## In2GaAs3 (P3m1)
PBE+D3 results
volume: 27.3 Å³ per atom

## Co2Fe (I4/mmm, No. 139)
DFT-PBE results
volume: 11.2 Å³ per atom